The recoil ejection of SiHO2 from the surface of 2×1 reconstructed Si0.5Ge0.5(100) surface, each dimer atom bearing one H, with O added at a density of 6.5 per square nanometre (kick along the outward normal to the group SiHO2 as a whole with ligands that it shared with its neighbours, which has 1 Si-O, 1 O-Ge and 1 O-Si bonds to the surface and whose Si lies 1.21 Å below the highest atom, 1.22 nm² cell at 0 K) was studied in r2SCAN (remark: Bader's method divides the host's own bonds unreliably), where its Bader charge on the kicked Si atom before the kick equals 3.07 e, its mean Bader charge on the bonded Ge neighbors before the kick equals 0.76 e and its mean Bader charge on the bonded Si neighbors before the kick equals 2.58 e.

Within LAK on r2SCAN geometries, a Zn atom (bonded to 4 O; 3.79 Å from the defect) at interstitial H (charge +1; as a hydroxyl; nearest metals Ga at 2.4 Å, Zn at 2.4 Å, Ga at 2.7 Å, Ga at 2.7 Å and Zn at 2.9 Å) in a-Ga-Zn-O (cation ratio Ga:Zn = 1:1) (remark: such values missed their lab check; a learned potential made the glass; includes a lasting rearrangement of the glass) is found to have a nuclear quadrupole coupling constant C_Q of ⁶⁷Zn of 21.9 MHz.

Within TASK on r2SCAN geometries, CdTe:Cu (F-43m, N_Cu = 4.5×10²⁰ cm⁻³, 3.12% of Cd sites) (periodically arranged neutral impurities, cell dimensions from r2SCAN+rVV10 for the undoped crystal, no spin-orbit interaction) (remark: the same calculation in HSE06 missed its lab check) is found to have a computed E_g(doped) − E_g(undoped), taken between host-like band edges of -0.126 eV.

the elementary step CF3CO* → CCF3* + O* on O-covered Ir(111) with 5.8 preadsorbed O atoms per nm² (surface cell area 1.03 nm²) was studied in RPBE//rev-vdW-DF2 (remark: not checked against measurements), where its reaction energy with each species adsorbed separately equals 0.47 eV.

AlN, layered hexagonal, buckling suppressed by constraint, cation-site dopants Ca (16.7%) and Si (16.7%) (in-plane lattice fixed to that of wurtzite (0001) at -1% biaxial strain, one Al32Ca8Si8N48 special quasirandom structure) was studied in HSE06 on r2SCAN+rVV10 geometries (remark: not checked against measurements), where its energy difference from the wurtzite film, E − E_film(wurtzite) equals 534.1 meV per formula unit.

RuCl4 adsorbed on Ru(0001) with an O precoverage of 9.8 nm⁻² (surface cell area 1.02 nm²) was studied in r2SCAN+rVV10//rev-vdW-DF2 (remark: the same calculation in rev-vdW-DF2 missed its lab check on clean surfaces; it may split as it lands; may be bound too weakly, as this method favours another spin), where its adsorption energy penalty vs. the clean surface (positive = weaker binding) equals 3.72 eV.

Within HSE06 + transition-state theory with r2SCAN prefactors, amorphous indium gallium zinc oxide (In:Ga:Zn = 2:1:1 in atomic ratio) with interstitial fluorine (averaged across sites) (remark: a learned potential made the glass; not checked against measurements; a lower hop is often missed; one hop doesn't show how mobile it is) is found to have a log₁₀(k/s⁻¹) for the lowest-barrier F hop to another site, q = -1, 100 °C of -0.3, a log₁₀(k/s⁻¹) for the lowest-barrier F hop to another site, q = -1, 250 °C of 3.4 and a log₁₀(k/s⁻¹) for the lowest-barrier F hop to another site, q = -1, 400 °C of 5.5.

Ge on Ga's site next to a vacancy of Ga in wurtzite GaN (space group P63mc) (net spin 3 μB at charge +1 and 2 μB at charge 0) was studied in HISS (remark: the spin is unsure; this method missed its lab check), where its transition level ε(0/+) measured from the VBM equals 1.43 eV and its donor ionization energy (0/+) equals 2.63 eV.

Within ωB97M-V//ωB97X-D3(BJ), the gas-phase dissociation Se(NH2)(NHtBu)⁺ → Se(NH2) + NHtBu⁺ (rearranged) (remark: not checked against measurements; the ion is at best metastable) is found to have a reaction energy for dissociation at 0 K of -0.34 eV.

Within DD-r2SCAN, niobium at a substitutional site in cubic diamond (carbon) (spin state with total moment 0 μB for defect charge +1 and 1 μB for defect charge 0) is found to have a transition level ε(0/+) measured from the VBM of 2.54 eV and a donor ionization energy (0/+) of 3.05 eV.

Within optB86b-vdW on r2SCAN geometries, iron at an interstitial site in Mo3Si (trimolybdenum silicide) (space group Pm-3n, cubic) (remark: not checked against measurements) is found to have a heat of solution of Fe from bulk iron of 4.46 eV.

The reaction Mg* + 2 F* + 2 Zn(C2H5)2(g) → Mg vacancy + Mg(C2H5)2(g) + 2 ZnF(C2H5)(g) at a top Mg atom (originally bonded to 5 F) on MgF2(110) (1.58 nm² cell) was studied in r2SCAN+rVV10 (remark: this method missed its lab check on which materials etch), where its overall reaction energy per removed atom equals 8.20 eV.